A Zn atom (neighbours O at 1.84, 1.90 and 1.94 Å; nearest metal Ga at 2.76 Å; 2.76 Å from the defect) at an O vacancy (charge +2; the missing O was bonded to 1 Ga and 2 Zn; nearest metals Zn at 2.6 Å, Zn at 2.8 Å, Zn at 2.9 Å, Ga at 2.9 Å and Ga at 3.5 Å) in amorphous InGaZnO4 was studied in HSE06 ΔSCF on r2SCAN geometries (remark: not checked against measurements; a learned potential made the glass; without the cell's charged background, about 0.2 eV higher per unit of positive charge), where its core-electron binding energy shift ΔCEBE of Zn 2p from the Zn mean in the defect-free film equals 1.17 eV. An O atom (bonded to 4 In; 3.52 Å from the defect) at an O vacancy holding one H (charge +1; as H on metal; the missing O was bonded to 3 In and 1 Ga; nearest metals In at 2.0 Å, Ga at 2.0 Å, In at 2.7 Å, In at 3.3 Å and Ga at 3.6 Å) in non-crystalline In–Ga–Zn oxide with [In]:[Ga]:[Zn] = 2:1:1 was studied in DFT (r2SCAN) (remark: such values missed their lab check; a learned potential made the glass), where its nuclear quadrupole coupling constant C_Q of ¹⁷O equals -1.49 MHz and its electric field gradient asymmetry parameter equals 0.84. Within r2SCAN+rVV10, a surface Si atom (bonded to 3 O, and to O of the adsorbate; 1.1 Å below the adsorbate-free surface's top heavy atom) beside reacted CF3COOH (split into C2F3O2 (on Si) and H (on O)) on dehydrated amorphous SiO2 surface exposing strained silicon atoms and bearing 1.4 free OH groups per square nanometer (coverage 0.69 per nm²) (remark: one small patch, and a learned potential made the glass; the surface is metastable, as it has a lower form; other products may be lower) is found to have a min. Si-O bond distance of 1.62 angstrom, a largest bond length d(Si–O) of 1.65 angstrom and a d(Si–O_ads) of 1.67 angstrom. An N atom (in C4H12NSi; bonded to 2 C and Si) of the adsorbed product of the step N-H* + SiH2(NEt2)2 → N-SiH2(NEt2)* + HNEt2 on β-Si3N4(0001) surface with 6.0 NH2 and 6.0 NH groups per nm² (coverage 0.67 per nm²) was studied in r2SCAN ΔSCF on r2SCAN+rVV10 geometries (remark: not checked against measurements; the product may have lower forms), where its core-level N 1s binding-energy shift (relative to N bonded to 2 C and Si in gaseous SiH2(NEt2)2) equals -1.00 eV, its initial-state part of the N 1s shift (relative to N bonded to 2 C and Si in gaseous SiH2(NEt2)2) equals -0.18 eV and its final-state (screening) part of the N 1s shift (relative to N bonded to 2 C and Si in gaseous SiH2(NEt2)2) equals -0.82 eV. Within rev-vdW-DF2, the band of the Sn-H stretch of SnH bonded to three Si (one mode per cell) at the reacting site before the step Cl* + H* → HCl(g) (at neighbouring atoms of two dimers in one row (Si-Cl and Sn-H)) on Si(001)-2×1 without spectator adsorbates (2.4 nm² cell) (remark: not checked against measurements) is found to have an out-of-plane IR intensity per cell of 31 km/mol. Within RPBE//rev-vdW-DF2, the reaction AlH3(N(CH3)3)* → AlH2(N(CH3)3)* + H* on Al-terminated θ-CuAl2(001) precovered with 2.2 dmap per nm² (1.83 nm² cell, dmap: 1-dimethylamino-2-propoxide) (remark: the surface itself rearranges; the saddle has no imaginary mode on a rigid slab; the reactant is unbound in this method, so this means little) is found to have a forward activation barrier from the adsorbed reactant of 0.60 eV. RuO4 adsorbed on a full inhibitor layer of methanesulfonic acid (bound by MeSO3H → CH3SO3* + ½ H2; 5.7 per nm²), less one molecule per cell, on clean (0001) facet of Ru (1.57 nm² cell) was studied in transition-state theory on rev-vdW-DF2//r2SCAN+rVV10 (remark: not checked against measurements; its electronic state is in doubt; with estimated vibrations), where its Arrhenius activation energy E_a,des for desorption of the intact molecule, T = 250 °C equals 2.70 eV, its lg(k_des/s⁻¹), molecular desorption, T = 150 °C equals -14.5, its lg(k_des/s⁻¹), molecular desorption, T = 250 °C equals -8.3 and its lg(k_des/s⁻¹), molecular desorption, T = 350 °C equals -4.1. the reaction IrCp(CO)2* + H* → Ir(CO)2* + CpH* on Al/Ir-terminated IrAl(110) was studied in optB88-vdW//rev-vdW-DF2 (remark: this method puts whole depositions too far uphill), where its ΔE_r (each adsorbed species calculated separately) equals -0.31 eV. interstitial-type O defect in an electrode/dielectric/electrode stack of Pt(111) and amorphous ZrO2 (0.9 Å from the electrode's outer plane at interface 2, 9.9×10¹³ per cm²) was studied in DFT (PBEsol) (remark: one site in one model; not checked against measurements), where its E_f at the electrode's E_F (O2 molecule reference) equals -1.37 eV. t-phase (P42/nmc) HfO2 with Y and Ti dopants on 6.25% and 3.12% of the cation sites and compensating vacancies on 1.56% of the O sublattice (stress-free, one quasi-random Hf29Y2TiO63 cell) was studied in r2SCAN+rVV10 (remark: not checked against measurements), where its calculated band-gap energy (counting any defect levels) equals 4.1 eV. one Mg atom on free-standing graphene with a N-substituted C monovacancy (3 N atoms replacing the rim atoms) was studied in r2SCAN+rVV10 (remark: not checked against measurements; leaving the opening costs more), where its penetration barrier through the sheet from the landing site equals 2.06 eV. PtGe2 in Pnnm (r2SCAN structure, axes c < a < b) was studied in r2SCAN + Boltzmann transport with a constant relaxation time (remark: this method missed its lab check on Hall coefficients for a constant mean free path), where its ordinary Hall effect (OHE) coefficient in a weak a-axis magnetic field at 295 K (negative for electrons) equals 6.91 ×10⁻¹⁰ m³/C, its ordinary Hall effect (OHE) coefficient in a weak b-axis magnetic field at 295 K (negative for electrons) equals 4.52 ×10⁻¹⁰ m³/C, its ordinary part of the weak-field Hall coefficient at 295 K for H//c (R_H < 0 if electron-like) equals 4.87 ×10⁻¹⁰ m³/C and its direction-averaged initial slope dρ_H/dB of the ordinary Hall resistivity at 295 K (negative if electron-like) equals 5.44 ×10⁻¹⁰ m³/C. the polar dissociation of an isolated SF3Br molecule to SF3⁺ and Br⁻ by electron impact was studied in B2GP-PLYP-D3(BJ)//ωB97X-D3(BJ) (remark: not checked against measurements), where its E_th (thermochemical, 0 K) equals 6.82 eV. A Cl atom (in Cl3Hf; bonded to Hf; Cl-Hf 2.33 Å) of reacted HfCl4 (split into Cl3Hf (on F and O) and Cl (on Al)) on amorphous Al2O3 with a surface fluorine density of 7.2 nm⁻² (coverage 0.90 per nm²) was studied in r2SCAN on r2SCAN+rVV10 geometries (remark: one small patch, and a learned potential made the glass; the surface is metastable, as it has a lower form; other products may be lower), where its Bader charge on Cl in the ground state equals -0.60 e, its Cl Bader charge (core-hole state, incl. hole charge) equals 0.08 e and its gain in QTAIM electron population of the adsorbate due to the core hole (exaggerates the charge transfer) equals 0.14. Within r2SCAN+rVV10, an isolated Ag adatom on Ag(111) biaxially stretched by 3% (remark: this method missed its lab check on metal adatoms) is found to have an adatom adsorption energy E_ads (gas-phase atom as zero, negative if bound) of -2.413 eV. the dissociation of adsorbed CHCHCH into adsorbed CHCHC and H on the N/Ti-terminated TiN(100) surface was studied in harmonic transition-state theory on RPBE//rev-vdW-DF2, where its log10(k_f/s⁻¹) at 200 °C equals -2.6, its log10(k_f/s⁻¹) at 300 °C equals 0.0, its log10(k_f/s⁻¹) at 400 °C equals 1.9 and its log10 of the reverse rate coefficient in s⁻¹ per surface site at 300 °C, for unit coverages of the reacting species equals 8.0. Al8Mo3 in C2/m was studied in DFT (r2SCAN) (remark: not checked against measurements; it has a gap in HSE06, so may be no metal), where its Al s-orbital share of the PDOS at E_F equals 12 %, its Al p contribution to the projected density of states at the Fermi level equals 34 %, its Al d contribution to the projected density of states at the Fermi level equals 2 %, its Mo p contribution to the projected density of states at the Fermi level equals 2 % and its Mo d contribution to the projected density of states at the Fermi level equals 50 %. Within LAK on r2SCAN geometries, Ge (Fd-3m) with In on 0.781% of the Ge sites (3.4×10²⁰ cm⁻³) (periodic array of neutral dopants, at the undoped r2SCAN lattice, no spin-orbit coupling, conduction band edge taken at L) (remark: the same calculation in HSE06 missed its lab check) is found to have an optical band gap widening of 0.337 eV, an optical (conductivity) effective mass of holes of 0.289 m₀ and a bare plasma energy of 1.28 eV. Within r2SCAN+rVV10//rev-vdW-DF2, the reaction Rh(MeCp)(chd)(g) + 9/4 (CH3)3CNH2(g) → Rh(s) + 75/8 C2H4(g) + 9/4 HCN(g) (chd: 1,3-cyclohexadiene) (remark: this method missed its lab check, putting depositions too far uphill) is found to have an E_elec(products) − E_elec(reactants) of 11.32 eV, a reaction Gibbs energy at 200 °C with all gaseous species at partial pressures of 1 bar of 3.74 eV, a reaction Gibbs energy at 300 °C with all gaseous species at partial pressures of 1 bar of 2.35 eV and a reaction Gibbs energy at 400 °C with all gaseous species at partial pressures of 1 bar of 0.97 eV. the gas-phase reaction TiCl2(NH2)2 → TiCl(NH2)2 + Cl was studied in a collision-limit estimate on r2SCAN-D4//PBE0-D3(BJ) (remark: not checked against measurements), where its upper-limit estimate of log10(k_∞ / s⁻¹) at T = 200 °C equals -31.1, its upper-limit estimate of log10(k_∞ / s⁻¹) at T = 300 °C equals -22.8 and its upper-limit estimate of log10(k_∞ / s⁻¹) at T = 400 °C equals -16.9. a 3-layer stack of InSe in AbbA BccB CaaC stacking (sites lettered from the bottom, anions in capitals, doped by two symmetric gates, carriers at 300 K, atoms held fixed) was studied in rev-vdW-DF2 with spin-orbit coupling (remark: not checked against measurements; rough if the carriers fill a light pocket), where its Fermi level position with respect to the VBM for 3×10¹³ holes/cm² equals 9 meV, its Fermi level position with respect to the VBM for 1×10¹³ holes/cm² equals 45 meV, its Fermi level position with respect to the VBM for 0.3×10¹³ holes/cm² equals 78 meV, its μ − E_CBM at an areal electron density of 0.3×10¹³ cm⁻² equals 68 meV, its μ − E_CBM at an areal electron density of 1×10¹³ cm⁻² equals 147 meV and its μ − E_CBM at an areal electron density of 3×10¹³ cm⁻² equals 409 meV. Within DFT (PBEsol), zinc blende AlN (stress-free) (remark: not checked against measurements) is found to have an energy difference from the wurtzite phase, E − E_wurtzite of 44.5 meV per formula unit. A free-standing 1.09 nm thick (110) film of Ir in Fm-3m (8 atomic layers, with 9.5 N atoms/nm² adsorbed in an ordered layer on the top face) was studied in RPBE on rescaled r2SCAN geometries (remark: not checked against measurements), where its surface binding energy per adsorbed N atom with respect to ½ N2 (negative if favourable, not ZPE-corrected) equals 0.92 eV. A Ga atom (bonded to 5 O at 1.88 to 1.97 Å) in a-Ga2O3 (defect-free, quenched sample 2) was studied in DFT (r2SCAN) (remark: such values missed their lab check; a learned potential made the glass), where its ⁷¹Ga QCC (C_Q) equals 20.8 MHz and its electric field gradient asymmetry parameter equals 0.46.